First-principles data

Crystal; Space group; System; Functional; Remark; Result
Sb₂Te₃ (antimony telluride); -; Te primary knock-on atom (PKA), tetradymite, CN = 3 (Sb), 140-atom cell, T = 0 K, r2SCAN+rVV10 cell parameters, knock-on direction ≈3° off [0001] and 53° off the line to a bonded neighbour, straight path missing the Te atom 3.8 Å ahead by 2.3 Å, E_PKA = 11.9 eV, single trajectory; r2SCAN; not checked against measurements; stored energy E_stored of the displacement damage after structural relaxation 1.10 eV
Pca2_1 Hf₀.₅Zr₀.₅O₂ (111) slab in vacuum (6 cation layers); -; polar axis c, Hf and Zr in alternate planes, with 1 × (OH⁻ added on the positive face and H⁺ added on the negative face), doped with 2 N for O and 1 O vacancy per 45 Å² cell, dopants in the outermost cation layer at the polarization's negative face; r2SCAN+rVV10; "not checked against measurements; includes a lasting rearrangement of the host; sensitive to the arrangement of H"; doping-induced change in the vacuum level difference (positive polar surface minus negative polar surface) -0.30 eV
β-Si3N4(0001) with 6.0 NH2 and 6.0 NH per nm²; -; band of the Si-N stretch of NH2 bonded to Si (2 modes per cell) at the reacting site before the step N-H* + SiMe3Cl → N-SiMe2Cl* + CH4, 1.5 nm² cell; rev-vdW-DF2; -; ⟨d⟩ of the stretching bonds 1.741 Å
TiN (titanium nitride); Fm3̄m, #225; P bound to the Ti vacancy, P neighboring 3 N, incl. Ti vacancy formation, μ_P from PH₃ with H₂ as product, μ_Ti from pure Ti; RPBE on rescaled r2SCAN geometries; not checked against measurements; "dissolution energy neglecting zero-point vibrations 5.83 eV; solution energy including r2SCAN zero-point energy 5.67 eV"
diamond-cubic Ge; Fd-3m; Cr on Ge's site, at the measured lattice, charge 0, spin 1, about Td symmetry, nucleus: Ge with 3 Ge at 2.45 Å and 1 Cr at 2.48 Å, 2.48 Å from the atom with the most spin, mean of 4 alike; PBEsol on HSE06 geometries; "may be spin-contaminated; the isotropic part lacks core polarization"; "⁷³Ge Fermi contact hyperfine interaction 24.7 MHz; ⁷³Ge dipolar hyperfine constant T (A∥ = a_iso + 2T) 2.58 MHz"
amorphous In-Ga-Zn oxide (In:Ga:Zn = 4:1:1); -; "O atom (neighbours Ga at 1.86 Å (which has 4 O), Zn at 2.02 Å (4 O), In at 2.24 Å (5 O), In at 2.43 Å (6 O); 2.14 Å from the defect) at an O vacancy (charge +2; the missing O was bonded to 2 In and 1 Ga; nearest metals In at 2.0 Å, Ga at 2.1 Å, In at 2.7 Å, Zn at 3.1 Å and Ga at 3.1 Å)"; r2SCAN; "such values missed their lab check; a learned potential made the glass"; "NQCC C_Q for ¹⁷O -2.27 MHz; quadrupolar asymmetry parameter ηQ 0.85"
clean GaN(101̄0) surface; -; ordered monolayer of the thiol C10H5F17S (R-SH → RS* + H*, R = 1H,1H,2H,2H-perfluorodecyl, H* on a surface anion); rev-vdW-DF2; this kind of calculation missed its lab check; packing density with the lowest energy per molecule among 2.03, 2.43 and 3.04 2.03 molecules/nm²
Ir(100) slab, initially bare, with I surface coverage of 10.2 atoms per square nanometre; -; reaction HI(g) → I(surface) + 1/2 H2(g), in-plane supercell area: 1.18 nm2; r2SCAN+rVV10; "this method missed its lab check; a rebuilt layer, which a real surface needn't reach"; mean reaction energy between zero coverage and this coverage -1.49 eV
Ti (titanium); P6₃/mmc, #194; Ruᵢ; r2SCAN; not checked against measurements; solution energy of Ru relative to bulk Ru 0.74 eV
bare amorphous InGaZnO₄; -; "band of the antisymmetric deformation of CH3 bonded to Ga (mixed with the antisymmetric deformation of CH3 bonded to Al; 2 modes per cell) at the reacting site before the step AlMe2* → AlMe* + Me* (earlier: AlMe3 monomer dissociates at its bond to Me), slab model with a cell area of 1.2 nm²"; rev-vdW-DF2; "not checked against measurements; one small patch, and a learned potential made the glass"; per-cell infrared absorption intensity for light polarized normal to the surface 2.7 km/mol
shorted MIM capacitor with a wurtzite AlN(0001) dielectric and Pt(111) electrodes; -; 8 cation planes thick, fcc Pt strained to fit the film, abrupt single-domain model, with 1 N added for each outermost cation at its top interface, polarized away from the top interface, at the interface that the polarization points away from; r2SCAN+rVV10; "not checked against measurements; an electrode reconstructed"; "areal density of N-N bonds 8.0 per nm²; shortest length of N-N bonds 1.12 Å; mean length of N-N bonds 1.19 Å"
Si dangling bond back-bonded to two O and one Ge near the SiO₂/Ge(001) interface; -; 1.1 Å into the amorphous SiO2 from interface 2, total charge 0, reaction: Si• + H2 → Si-H + H; HISS; "one path at one site in one model; the dangling bond's spin starts on another atom; the bonds that change differ from those named; the released atom ends up bonded, not free; the same calculation in HSE06 missed its lab check"; "Ea,fwd 1.50 eV; Ea,rev 1.45 eV; total-energy change from initial to final state 0.05 eV"